DFT results

[r²SCAN] SrLa2Sn2 [P4/mbm]: B0 = 47 GPa